Compound, Case, Functional, Remark, Result
aqueous hydrolysis of the Si-N bond of Si(NH₂)₃-NHSiH₃ (Si3N4 cluster model) assisted by ethylenediamine (EDA), "3 further explicit waters, etchant at 1 mol/L, associative path", ωB97M-V/C-PCM//B3LYP-D4, "this method missed its lab check; the change with temperature is unreliable; probably overstates the barrier, as another protonated group would leave first; ωB97M-V's Si-N barriers are far below those from measured etch rates", base-10 logarithm of the per-bond Eyring rate in s⁻¹ at 80 °C and an etchant concentration of 1 mol L⁻¹ -0.7
gaseous ZrCl⁻, "triplet, anion of: zirconium monochloride", PBE0-D3(BJ)//ωB97X-D3(BJ), "the singlet is spin-contaminated, so the true gap is probably about twice this", singlet–triplet electronic energy gap (E_S − E_T) 0.28 eV
"amorphous mixed oxide of indium, gallium and zinc in the atomic proportions 2:1:2", "In atom (bonded to 5 O; 2.87 Å from the defect) at interstitial H (charge +1; as a hydroxyl; nearest metals In at 2.6 Å, Zn at 2.7 Å, In at 2.7 Å, In at 2.7 Å and In at 2.8 Å)", HSE06 on r2SCAN geometries, "such values missed their lab check, which had only other elements; a learned potential made the glass", nuclear quadrupole interaction constant C_Q(¹¹⁵In) 292 MHz
reaction 4/3 Al(N(CH3)2)3(g) + 1/2 [RhCl(PF3)2]2(g) → RhAl(s) + 1/3 AlCl3(g) + 2 PF3(g) + 4 CH3NCH2(g) + 2 H2(g), -, ωB97M-V with measured sublimation enthalpies and rev-vdW-DF2's formation energy of the solid, this method missed its lab check, reaction enthalpy at 298 K 3.06 eV
the gas-phase ligand exchange MoO2Br2 + BCl3 → MoO2BrCl + BBrCl2, -, transition-state theory with Eckart tunneling on ωB97M-V//ωB97X-D3(BJ), not checked against measurements, log10 of the high-pressure-limit rate constant (cm³ molecule⁻¹ s⁻¹) at 100 °C -22.0; log10 of the high-pressure-limit rate constant (cm³ molecule⁻¹ s⁻¹) at 200 °C -20.5; log10 of the high-pressure-limit rate constant (cm³ molecule⁻¹ s⁻¹) at 300 °C -19.5; log10 of the high-pressure-limit rate constant (cm³ molecule⁻¹ s⁻¹) at 400 °C -18.8
wurtzite GaN doped with 25% In on the cation sites, "stress-free, one quasi-random Ga36In12N48 cell", r2SCAN+rVV10, this method missed its lab check, "basal-plane high-frequency permittivity ε_∞,11, 3 ∥ c 5.92; optical dielectric constant along the c-axis 6.11"
gas-phase dissociation C5Me5⁺ → C10H14 (SMILES C=C1C(C)=C(C)C(C)=C1C) + H⁺, parent molecule: pentamethylcyclopentadienyl radical, ωB97M-V//ωB97X-D3(BJ), not checked against measurements, D(0 K) 8.83 eV
TiF₃* -> TiF₂* + F* on γ-TiAl(110) with Al termination, -, optB88-vdW//rev-vdW-DF2, this method puts whole depositions too far uphill, reaction energy with each species adsorbed separately 0.47 eV
neutral P atom interacting with a neutral Ru atom in vacuum, "lowest electronic state found, relative to the separate atoms", scalar-relativistic r2SCAN, not checked against measurements, two-body interaction energy at 1.1 Å separation 60.12 eV; two-body interaction energy at 1.2 Å separation 35.86 eV; two-body interaction energy at 1.3 Å separation 20.71 eV; two-body interaction energy at 1.4 Å separation 11.16 eV; two-body interaction energy at 1.5 Å separation 5.098 eV; two-body interaction energy at 1.6 Å separation 1.308 eV
Ga–As oxidation by HO₂⁻(aq) in GaAs modeled as the Ga(OH)₂(H₂O)-AsH₂ cluster, "3 further explicit waters, etchant at 1 mol/L, multistep oxidation", ωB97M-V/SMD//B3LYP-D4, "this method missed its lab check; probably too high, as this functional overestimates saddles with a long O-O bond; includes the metal's uptake of water; the metal may hold too few waters", "electronic energy of the first transition state relative to the separated reactants (As-O forms, O-O breaks and 2 H transfers) -3.1 kJ/mol"
"Si(100)-(2×1), with one H on each dimer atom", "SiH4 adsorbed, 1.18 nm² cell, gas at 10 Pa", transition-state theory on rev-vdW-DF2//r2SCAN+rVV10, not checked against measurements, "log₁₀ of the equilibrium fractional surface coverage of the undissociated molecule at 250 °C, reactions excluded -8.3"
gas-phase reaction Ru(EtCp)(dmpd) + C6H5OH → Ru(OC6H5)(dmpd) + EtCpH, "second reactant: a molecular model of a phenolic hydroxyl; surface modeled: an oxidised carbon mask, or a resist; EtCpH: 1-ethylcyclopentadiene, dmpd: 2,4-dimethylpentadienyl", PW6B95-D3(BJ)//ωB97X-D3(BJ), not checked against measurements; the saddle lies below the separated products, singlet TS enthalpy relative to isolated reactants (T = 298 K) 148.3 kJ mol⁻¹
the gas-phase dissociative ionization e⁻ + GaO(OH) → GaO + OH⁺ + 2 e⁻, -, B2GP-PLYP-D3(BJ)//ωB97X-D3(BJ), not checked against measurements, thermodynamic threshold (T = 0 K) 16.91 eV
bare bixbyite In2O3(111), "reaction In(HCOO)* + HCOOH(g) → In(HCOO)2* + H* (on O) at a top In atom (originally bonded to 5 O), 1.78 nm² cell", RPBE//r2SCAN+rVV10, not checked against measurements; a state may be metastable, ligand uptake energy (negative = exothermic) -0.37 eV
the reaction Ru(C2H5)Cp(CO)2* → RuCp(CO)2* + C2H5* on Ru(0001) precovered with 3.8 NH per nm², 1.59 nm² cell, harmonic transition-state theory on rev-vdW-DF2, "this method missed its lab check on clean surfaces' barriers; may be too fast, as any rise to the separated fragments isn't counted", "log10 k_fwd (s⁻¹) at 200 °C 6.5; log10 k_fwd (s⁻¹) at 300 °C 7.8; log10 k_fwd (s⁻¹) at 400 °C 8.7; log10 of the reactive sticking coefficient at 300 °C, neglecting site blocking by the layer 0.0"
3C-Ag, "diffusion of the Si_Ag-V_Ag complex, path: the lowest for long-range travel", PBEsol, a rival form or path lies close; this method missed its lab check, "migration volume (positive if pressure raises the barrier) 2.8 Å3; strain derivative of the migration barrier for biaxial strain in the (111) plane (tensile positive), minimum over orientations -33 meV/%; strain derivative of the migration barrier for biaxial strain in the (111) plane (tensile positive), maximum over orientations -13 meV/%; lower limit over orientations of the slope of hopping barrier versus tensile strain, uniaxial loading along [100] -31 meV/%; maximum strain derivative of the migration barrier over orientations, uniaxial stress along [100] (tensile strain positive) 11 meV/%"